DFT results

calcium titanate-type MgAl2O4, +1.5% uniaxial strain along [100]; PBEsol; strain-induced change in total energy 2.666 meV atom⁻¹; uniaxial stress (tension positive) 6.544 GPa
orthorhombic CsPbBr3 (space group Pnma), -0.8% uniaxial strain along [010]; r2SCAN; strain-induced change in total energy 0.148 meV atom⁻¹; uniaxial stress (tension positive) -0.155 GPa
ZrGeO4 (space group #65), -0.75% uniaxial strain along [100]; SevenNet-l3i5 (machine-learned potential); strain-induced change in total energy 0.615 meV atom⁻¹; uniaxial stress (tension positive) -2.278 GPa
WSTe (space group #160), -1.5% biaxial strain in the (0001) plane, other dimensions held; PET-MAD-S 1.6+D3(BJ) (machine-learned potential); strain-induced change in total energy 6.773 meV atom⁻¹; average in-plane stress (σxx + σyy)/2 (tensile > 0) -3.593 GPa
zinc-blende InSb (space group F-43m), +4.5% biaxial strain in the (111) plane; r2SCAN; strain-induced change in total energy 36.85 meV atom⁻¹; average in-plane stress (σxx + σyy)/2 (tensile > 0) 3.506 GPa
Cu2HgPbS4 (space group #121), +1% biaxial strain in the (001) plane; PET-OMat-S (machine-learned potential); strain-induced change in total energy 0.733 meV atom⁻¹; average in-plane stress (σxx + σyy)/2 (tensile > 0) 0.537 GPa
Cs2PbCl2At2 (space group #139), +2% uniaxial strain along [110], other dimensions held; PBEsol; strain-induced change in total energy 1.569 meV atom⁻¹; uniaxial stress (tension positive) 0.561 GPa
NaLuO2 (space group #194), +1% uniaxial strain along [1-100]; r2SCAN+rVV10; strain-induced change in total energy 0.959 meV atom⁻¹; uniaxial stress (tension positive) 2.347 GPa
rock-salt YN (space group Fm-3m), -1.5% uniaxial strain along [001]; PBEsol; strain-induced change in total energy 3.505 meV atom⁻¹; uniaxial stress (tension positive) -5.192 GPa
PdP2O6 (space group #53), +3% uniaxial strain along [100], other dimensions held; MACE-MPA-0 (machine-learned potential); strain-induced change in total energy 4.843 meV atom⁻¹; uniaxial stress (tension positive) 3.379 GPa
hexagonal beta-CuCNS, +1% biaxial strain in the (10-10) plane; PBEsol; strain-induced change in total energy 1.470 meV atom⁻¹; average in-plane stress (σxx + σyy)/2 (tensile > 0) 1.414 GPa
AlSnTe3 (space group #162), +2% biaxial strain in the (0001) plane, other dimensions held; r2SCAN+rVV10; strain-induced change in total energy 8.898 meV atom⁻¹; average in-plane stress (σxx + σyy)/2 (tensile > 0) 2.112 GPa
HfCoGe2 (space group #129), +3% biaxial strain in the (110) plane; HSE06; strain-induced change in total energy 25.99 meV atom⁻¹; average in-plane stress (σxx + σyy)/2 (tensile > 0) 8.474 GPa
zircon-type LuVO4 (space group I41/amd), +2.4% biaxial strain in the (001) plane, other dimensions held; SevenNet-0+D3(BJ) (machine-learned potential); strain-induced change in total energy 13.52 meV atom⁻¹; average in-plane stress (σxx + σyy)/2 (tensile > 0) 6.573 GPa
chalcopyrite CdSiAs2 (space group #122), +1% biaxial strain in the (100) plane; mBEEF; strain-induced change in total energy 1.287 meV atom⁻¹; average in-plane stress (σxx + σyy)/2 (tensile > 0) 1.000 GPa
KTaO3 (space group Pm-3m), +2% uniaxial strain along [111], other dimensions held; rev-vdW-DF2; strain-induced change in total energy 5.515 meV atom⁻¹; uniaxial stress (tension positive) 6.493 GPa
Cu2InGaTe4 (space group I-42m), +1.5% biaxial strain in the (001) plane; N12; strain-induced change in total energy 2.203 meV atom⁻¹; average in-plane stress (σxx + σyy)/2 (tensile > 0) 0.888 GPa
Ca3MgO4 (space group #65), -1.6% uniaxial strain along [001]; r2SCAN; strain-induced change in total energy 2.057 meV atom⁻¹; uniaxial stress (tension positive) -3.265 GPa
BeZn3S4 (space group #160), +1.6% uniaxial strain along [1-100]; r2SCAN; strain-induced change in total energy 1.500 meV atom⁻¹; uniaxial stress (tension positive) 1.644 GPa
Ga2S3 (space group #44), +1% biaxial strain in the (001) plane, other dimensions held; r2SCAN; strain-induced change in total energy 1.082 meV atom⁻¹; average in-plane stress (σxx + σyy)/2 (tensile > 0) 0.968 GPa
ordered Rb0.25K0.5Na0.25Br (space group #10), +1.5% biaxial strain in the (001) plane; optPBE-vdW; strain-induced change in total energy 0.903 meV atom⁻¹; average in-plane stress (σxx + σyy)/2 (tensile > 0) 0.316 GPa
PdSe2 (space group #205), +2.25% biaxial strain in the (001) plane, other dimensions held; optB86b-vdW; strain-induced change in total energy 11.54 meV atom⁻¹; average in-plane stress (σxx + σyy)/2 (tensile > 0) 3.930 GPa
alpha-GeTe (space group #160), -1.6% biaxial strain in the (10-10) plane; PBEsol; strain-induced change in total energy 1.712 meV atom⁻¹; average in-plane stress (σxx + σyy)/2 (tensile > 0) -0.646 GPa
Mg4Cd2TeSe5 (space group P1), +1% uniaxial strain along [001]; r2SCAN; strain-induced change in total energy 0.406 meV atom⁻¹; uniaxial stress (tension positive) 0.465 GPa
MgZrTeO6 (space group #149), +2% biaxial strain in the (11-20) plane; TM; strain-induced change in total energy 4.806 meV atom⁻¹; average in-plane stress (σxx + σyy)/2 (tensile > 0) 3.338 GPa
SnBi4S7 (space group #164), +1.2% uniaxial strain along [11-20]; LDA; strain-induced change in total energy 0.824 meV atom⁻¹; uniaxial stress (tension positive) 0.912 GPa
CsClF6 (space group R-3), -0.8% biaxial strain in the (0001) plane; r2SCAN+D3(BJ)-ATM; strain-induced change in total energy 0.278 meV atom⁻¹; average in-plane stress (σxx + σyy)/2 (tensile > 0) -0.347 GPa
tetragonal SiS2 (space group I-42d), -4.5% uniaxial strain along [001]; PET-MAD-S 1.6 (machine-learned potential); strain-induced change in total energy 3.664 meV atom⁻¹; uniaxial stress (tension positive) -1.140 GPa
rutile TiO2 (space group P42/mnm), +5.4% shear strain between [110] and [001]; GFN1-xTB (tight binding); strain-induced change in total energy 8.697 meV atom⁻¹; σ_shear 5.597 GPa
hexagonal diamond Si (space group #194), -3% biaxial strain in the (10-10) plane; PET-OMAD-S (machine-learned potential); strain-induced change in total energy 20.97 meV atom⁻¹; average in-plane stress (σxx + σyy)/2 (tensile > 0) -5.824 GPa
InGa2P3 (space group #36), -2.4% biaxial strain in the (100) plane; r2SCAN; strain-induced change in total energy 13.94 meV atom⁻¹; average in-plane stress (σxx + σyy)/2 (tensile > 0) -4.286 GPa
VRhZn (space group #129), -2% biaxial strain in the (001) plane; HSE06; strain-induced change in total energy 10.95 meV atom⁻¹; average in-plane stress (σxx + σyy)/2 (tensile > 0) -6.562 GPa